Computed values

Pd2Pt4Bi (No. 12); r2SCAN meta-GGA; formation energy: -0.07 eV atom⁻¹
TlWF6 (No. 2); r2SCAN+U shifted to the HSE06 gap; theoretical offset of the absorption onset above the band gap: 2.31 eV; E_onset (direct absorption, α = 10/μm): 5.06 eV; direct contribution to the absorption coefficient at 589 nm: 0.35 per μm; ideal solar cell efficiency η (thickness L = 0.5 μm, direct absorption): 2.2 %
ilmenite-type ZnSnO3 (R-3); r2SCAN meta-GGA; in-plane electron effective mass m*ab: 0.23 mₑ; me* along c: 0.24 mₑ
Ba6PuO8 (No. 225); r2SCAN meta-GGA; me* (DOS): 7.7 mₑ; conduction band effective density of states Nc at 300 K: 5.4e+20 cm^-3; gap to the next-higher conduction band in the same spin channel: 0.06 eV; valence-band density-of-states effective mass: 15 mₑ; effective valence band density of states (300 K): 1.5e+21 cm^-3; energy offset ΔE to the next same-spin valence band: 0.25 eV